Computed values

Cd4HgTe5 (space group I-4), +2% biaxial strain in the (001) plane
functional: Stillinger-Weber (force field)
volume per atom: 34.5 Å3/atom